{"formula": "intermetallic Hf4Zr3", "sg": "P63/m", "xc": "r2SCAN", "mean Bader charge (Hf) [e]": -0.21, "mean Bader charge (Zr) [e]": 0.29}